Formula & System & Functional & Remark & Activation energy relative to the separately adsorbed reactants [eV] \\
\hline
the reaction Ru(dmbd)(CO)3* + O* → Ru(CO)3* + CH3C(CH2)C(CH2)(CH3)O* on Ru(10-11) & dmbd: 2,3-dimethylbutadiene & optB88-vdW//rev-vdW-DF2 & the same calculation in rev-vdW-DF2 missed its lab check; a much lower path may exist & 2.03 \\